First-principles data

r2SCAN+rVV10 run on Br6 Cu1 Fr2 Tl1 (space group Fm-3m) finished: ΔHf = -1.2 eV atom⁻¹
r2SCAN+rVV10 run on Au1 Sb2 Y6 (space group P-62m) finished: ΔHf = -0.9 eV atom⁻¹
r2SCAN+U+rVV10 run on Cl4 F1 Rb2 V1 (space group P4/mmm) finished: ΔHf = -2.2 eV atom⁻¹
r2SCAN run on Cu2AuAl (space group Pmmn) finished: ΔHf = -0.2 eV atom⁻¹
r2SCAN run on Mg1 Ni1 Y3 (space group P2₁/m) finished: ΔHf = -0.1 eV atom⁻¹
r2SCAN run on Ag2 Al1 Ca1 (space group Pnma) finished: ΔHf = -0.3 eV atom⁻¹
r2SCAN run on Au1 Hf4 In1 (space group P4/mmm) finished: ΔHf = -0.3 eV atom⁻¹
r2SCAN+rVV10 run on CsAg4Pb3Cl12 (space group R32) finished: ΔHf = -1.1 eV atom⁻¹
r2SCAN+U+rVV10 run on CsSmMnBr6 (space group P312) finished: ΔHf = -1.8 eV atom⁻¹
r2SCAN run on F7 Pd2 Rb3 (space group I4/mmm) finished: ΔHf = -2.3 eV atom⁻¹
r2SCAN run on Y2Zn6In (space group P-3m1) finished: ΔHf = -0.3 eV atom⁻¹
r2SCAN run on Ca1 O6 Sr2 Te1 (space group Fm-3m) finished: ΔHf = -2.6 eV atom⁻¹
r2SCAN run on H2 I1 La1 O2 (space group P2₁/m) finished: ΔHf = -2.1 eV atom⁻¹
r2SCAN run on Rh5Be7 (space group Immm) finished: ΔHf = -0.6 eV atom⁻¹
r2SCAN run on Hf2Ta2C3 (space group C2/m) finished: ΔHf = -0.9 eV atom⁻¹
r2SCAN+rVV10 run on Br10 Ir1 Lu6 (space group P-1) finished: ΔHf = -1.7 eV atom⁻¹
r2SCAN run on Al1 Au1 Zr1 (space group F-43m) finished: ΔHf = -0.7 eV atom⁻¹
r2SCAN run on Ce2 La1 S4 Y1 (space group P2/m) finished: ΔHf = -2.3 eV atom⁻¹
r2SCAN+rVV10 run on Cl4 Cs2 F2 Np1 (space group C2/m) finished: ΔHf = -2.8 eV atom⁻¹
r2SCAN run on F6 Li1 Rb1 Zr1 (space group P-31c) finished: ΔHf = -3.7 eV atom⁻¹
r2SCAN+rVV10 run on Na3GdBr3Cl3 (space group R3) finished: ΔHf = -2.1 eV atom⁻¹
r2SCAN run on Cu2 Mn1 Rh5 (space group I4/mmm) finished: ΔHf = -0.1 eV atom⁻¹
r2SCAN run on Ag5 La4 Sc1 (space group P4/mmm) finished: ΔHf = -0.2 eV atom⁻¹
r2SCAN run on MgRuZn4 (space group Immm) finished: ΔHf = -0.2 eV atom⁻¹